Crystal  Symmetry  Theory  Formation energy [eV/atom]
Mg1 Te5 Zn4  R3m, #160  PET-OMat-S (machine-learned potential)  -0.55